Calculated properties

initially bare wurtzite ZnO(10-10) with 0.7 O per 100 Å² replaced by S, reaction O(surface) + H2S(g) → S(surface) + H2O(g), 1.34 nm² surface cell; RPBE//r2SCAN+rVV10 (remark: not checked against measurements); mean reaction energy (from zero up to this coverage) -1.11 eV
N-covered Cu(110) at a coverage of 2.8 N atoms/nm², starting from the clean surface, reaction N(g) → N(surface), 0.72 nm² surface cell; rev-vdW-DF2//r2SCAN+rVV10 (remark: r2SCAN+rVV10 missed its lab check); mean reaction energy (from zero up to this coverage) -4.34 eV
initially clean AlN(10-10) with 6.5 adsorbed HF molecules per nm², reaction HF(g) → HF(surface, split or whole), 0.93 nm² surface cell; RPA@PBEsol//r2SCAN+rVV10 (remark: not checked against measurements); mean reaction energy (from zero up to this coverage) -3.48 eV
initially bare TiN(100), after replacing 5.6 N per nm² by 3 F each, reaction N(surface) + 3/2 F2(g) → 3 F(surface) + 1/2 N2(g), 0.71 nm² cell; RPBE//r2SCAN+rVV10 (remark: not checked against measurements; a rebuilt layer, which a real surface needn't reach); mean reaction energy (from zero up to this coverage) -10.15 eV
hydroxylated monoclinic HfO2(-111), with 2.3 terminal OH and 2.3 bridging OH per nm², after adsorbing 4.6 HF per nm², reaction HF(g) → HF(surface, split or whole), 1.31 nm² cell; rev-vdW-DF2//r2SCAN+rVV10 (remark: not checked against measurements; a rebuilt layer, which a real surface needn't reach); mean reaction energy (from zero up to this coverage) -1.62 eV; mean reaction energy (from 3.1 per nm² up to this coverage) -1.59 eV
I-covered Al(110) at a coverage of 2.2 I atoms/nm², starting from the clean surface, reaction 1/2 I2(g) → I(surface), 0.90 nm² surface cell; rev-vdW-DF2//r2SCAN+rVV10 (remark: r2SCAN+rVV10 missed its lab check); mean reaction energy (from zero up to this coverage) -1.61 eV; mean reaction energy (from 1.1 per nm² up to this coverage) -1.64 eV
O-covered W(110) at a coverage of 10.6 O atoms/nm², starting from the clean surface, reaction H2O(g) → O(surface) + H2(g), 0.85 nm² surface cell; r2SCAN+rVV10 (remark: this method missed its lab check); mean reaction energy (from zero up to this coverage) -1.91 eV
partially F-substituted Si(111):H (one H per top Si atom, 7.8 H nm⁻² exchanged for F), reaction H(surface) + HF(g) → F(surface) + H2(g), 1.15 nm² surface cell; HSE06//r2SCAN+rVV10 (remark: r2SCAN+rVV10 missed its lab check on metals); mean reaction energy (from zero up to this coverage) -0.77 eV; mean reaction energy (from 5.2 per nm² up to this coverage) -0.72 eV
reorganized amorphous SiO2 surface with fluorine after HF adsorption to a coverage of 4.1 nm⁻², reaction HF(g) → HF(surface, split or whole), 1.45 nm² surface cell; RPA@PBEsol//r2SCAN+rVV10 (remark: not checked against measurements; a rebuilt layer, which a real surface needn't reach; one patch of a glass that a learned potential made); mean reaction energy (from zero up to this coverage) -0.61 eV
initially bare InP(110), after adsorbing 1.4 H per nm², reaction H(g) → H(surface), 1.47 nm² cell; rev-vdW-DF2//r2SCAN+rVV10 (remark: r2SCAN+rVV10 missed its lab check on metals); mean reaction energy (from zero up to this coverage) -2.65 eV
RuAl(110) surface carrying 4.0 adsorbed fluorine atoms per nm², with no adsorbates beforehand, reaction F(g) → F(surface), 1.00 nm² surface cell; rev-vdW-DF2//r2SCAN+rVV10 (remark: r2SCAN+rVV10 missed its lab check; a rebuilt layer, which a real surface needn't reach; r2SCAN+rVV10's magnetism here may be an artefact); mean reaction energy (from zero up to this coverage) -4.92 eV
rearranged configuration of the OH-covered amorphous Al2O3 surface after exchange of 0.9 OH groups per nm² for Cl, reaction OH(surface) + HCl(g) → Cl(surface) + H2O(g), 1.11 nm² surface cell; rev-vdW-DF2//r2SCAN+rVV10 (remark: not checked against measurements; one patch of a glass that a learned potential made); mean reaction energy (from zero up to this coverage) -0.34 eV
4H-SiC(0001), with one H on each top Si atom, after adsorbing 2.0 HCl per nm², reaction HCl(g) → HCl(surface, split or whole), 0.98 nm² surface cell; rev-vdW-DF2//r2SCAN+rVV10 (remark: r2SCAN+rVV10 missed its lab check on metals; a rebuilt layer, which a real surface needn't reach; on the hexagonally stacked one of this polytype's two terraces); mean reaction energy (from zero up to this coverage) -0.51 eV; mean reaction energy (from 1.0 per nm² up to this coverage) -1.38 eV
bixbyite-type In2O3(111) prefluorinated with 3.4 F/nm² in bridge sites, after uptake of 3.4 HF/nm², reaction HF(g) → HF(surface, split or whole), 1.78 nm² surface cell; RPBE//r2SCAN+rVV10 (remark: not checked against measurements; a rebuilt layer, which a real surface needn't reach); mean reaction energy (from zero up to this coverage) -0.64 eV; mean reaction energy (from 2.3 per nm² up to this coverage) -0.74 eV
1L MoS2, fluorine-for-sulfur substitution, 2.9 atoms/nm², reaction S(surface) + 1/2 F2(g) → F(surface) + 1/2 S2(g), 1.40 nm² surface cell; rev-vdW-DF2//r2SCAN+rVV10 (remark: not checked against measurements); mean reaction energy (from zero up to this coverage) 0.18 eV
rearranged form of bare β-Ga2O3(010), after replacing 5.1 O per nm² by 2 Cl each, reaction O(surface) + 2 HCl(g) → 2 Cl(surface) + H2O(g), 1.37 nm² cell; r2SCAN+rVV10 (remark: not checked against measurements; a rebuilt layer, which a real surface needn't reach); mean reaction energy (from zero up to this coverage) -1.96 eV; mean reaction energy (from 2.9 per nm² up to this coverage) -1.36 eV
Si0.5Ge0.5(100)-(2×1) with one Cl on each dimer atom, after exchanging 0.8 Cl per nm² for F, reaction Cl(surface) + HF(g) → F(surface) + HCl(g), 1.23 nm² surface cell; HSE06//r2SCAN+rVV10 (remark: r2SCAN+rVV10 missed its lab check on metals; one random arrangement of the alloy); mean reaction energy (from zero up to this coverage) -0.20 eV
initially bare Mo(110), after adsorbing 1.2 F per nm², reaction 1/2 F2(g) → F(surface), 0.84 nm² cell; r2SCAN+rVV10 (remark: this method missed its lab check); mean reaction energy (from zero up to this coverage) -4.30 eV
fluorinated m-ZrO2(001), with 7.5 bridging F per nm², after adsorbing 7.5 HF per nm², reaction HF(g) → HF(surface, split or whole), 1.07 nm² surface cell; HSE06//r2SCAN+rVV10 (remark: not checked against measurements; a rebuilt layer, which a real surface needn't reach); mean reaction energy (from zero up to this coverage) -1.12 eV; mean reaction energy (from 5.6 per nm² up to this coverage) -0.95 eV
surface formed by adsorbing H atoms on bare amorphous InGaZnO4 at an areal density of 12.0 nm⁻², reaction 1/2 H2(g) → H(surface), 1.16 nm² surface cell; r2SCAN+rVV10 (remark: not checked against measurements; a rebuilt layer, which a real surface needn't reach; one patch of a glass that a learned potential made); mean reaction energy (from zero up to this coverage) -0.38 eV; mean reaction energy (from 6.9 per nm² up to this coverage) -0.20 eV
initially clean Ge(100)-p(2×2) with buckled dimers after adsorption of 1.6 F atoms per nm², reaction HF(g) → F(surface) + 1/2 H2(g), 1.28 nm² surface cell; rev-vdW-DF2//r2SCAN+rVV10 (remark: r2SCAN+rVV10 missed its lab check on metals); mean reaction energy (from zero up to this coverage) -0.83 eV
GaAs(110) surface carrying 3.0 adsorbed chlorine atoms per nm², with no adsorbates beforehand, reaction Cl(g) → Cl(surface), 1.35 nm² surface cell; RPBE//r2SCAN+rVV10 (remark: r2SCAN+rVV10 missed its lab check on metals; a rebuilt layer, which a real surface needn't reach); mean reaction energy (from zero up to this coverage) -2.75 eV
NiAl(110) surface carrying 1.1 adsorbed sulfur atoms per nm², with no adsorbates beforehand, reaction H2S(g) → S(surface) + H2(g), 0.92 nm² surface cell; rev-vdW-DF2//r2SCAN+rVV10 (remark: r2SCAN+rVV10 missed its lab check); mean reaction energy (from zero up to this coverage) -1.70 eV
originally adsorbate-free β-Si3N4(10-10) following uptake of 9.1 Cl atoms nm⁻², reaction HCl(g) → Cl(surface) + 1/2 H2(g), 1.32 nm² surface cell; RPBE//r2SCAN+rVV10 (remark: not checked against measurements; a rebuilt layer, which a real surface needn't reach); mean reaction energy (from zero up to this coverage) -0.24 eV
O-covered Ru(0001) at a coverage of 11.9 O atoms/nm², starting from the clean surface, reaction O(g) → O(surface), 0.76 nm² surface cell; RPBE//r2SCAN+rVV10 (remark: r2SCAN+rVV10 missed its lab check); mean reaction energy (from zero up to this coverage) -4.93 eV